hexagonal ordered InSe0.5S0.5 in P-6m2 (-1% biaxial strain in the (0001) plane) was studied in r²SCAN+D3(BJ), where its cell parameter a equals 3.906 angstrom, its c-axis lattice parameter equals 16.75 angstrom, its volumetric mass density equals 5.111 g cm⁻³, its ⟨dNN⟩ equals 2.573 angstrom, its shortest Se nearest-neighbour distance equals 2.617 angstrom and its longest Se bond length in the first coordination shell equals 2.617 angstrom.
Within PBEsol, monoclinic AlGa2PAs2 in Pm is found to have a cell parameter a of 6.845 angstrom, a b-axis length of 3.959 angstrom, a c-axis lattice parameter of 9.692 angstrom, a volumetric mass density of 4.391 g cm⁻³, a ⟨dNN⟩ of 2.403 angstrom and a cell angle beta (conventional cell) of 90.07 °.